First-principles data

| formula | symmetry | system | method | result |
|---|---|---|---|---|
| AgHg2InTe4 | I-42m | - | r2SCAN+rVV10 | formation enthalpy -0.24 eV atom⁻¹ |
| Co4Ni3 | R3 | - | r2SCAN+rVV10 | width of the spectral range with hyperbolic behavior 0.00 eV; C*ab 4; color coordinate L* 83; a* (CIE 1976 L*a*b*) 4; CIELAB b* -1; minimum ħω_p over polarizations 6.43 eV |
| Sc2MgHg | Fm-3m | - | r2SCAN with spin-orbit coupling | Eg (r2SCAN+SOC) 0.00 eV |
| Nb3MoSe8 | Pm | - | DFT (r2SCAN) | r2SCAN superconducting gap anisotropy on the Fermi surface 110 %; coherence length ξ of the defect-free superconductor calculated with the r2SCAN functional 5 nm; intrinsic London penetration depth calculated with r²SCAN 179 nm; λ⟨ω²⟩ (r2SCAN) 325 meV²; logarithmic average phonon frequency ω_log in r2SCAN 8.5 meV |
| Ag2SiS3 | Cc | - | r2SCAN+rVV10 | maximum acousto-optic figure of merit M2 for longitudinal waves 89.85 10⁻¹⁵ s³/kg; highest value of the Brillouin figure n⁷p²/(ρv) 1509.1 10⁻⁹ m² s/kg; pressure dependence of the mean index of refraction d⟨n⟩/dP 33.19 10⁻³ per GPa; maximum stress-optic constant C 25 per TPa |
| BaPdS2 | Cmcm | - | AMSET (on r2SCAN+U's bands) | electron mobility in the photodiode 13.1 cm²/(V s); μh (photodiode) 2.3 cm²/(V s) |
| ZrTa2B4 | Immm | - | DFT (r2SCAN) | density 10.91 g/cm3; energy above the lowest-energy combination of other phases 28 meV per atom; cohesive energy Ec 7.56 eV atom⁻¹; electronic DOS g(EF) 0.14 per eV per atom |
| LiSn2Te3 | Immm | (010) surface plane | r2SCAN+rVV10 | work function 4.71 eV |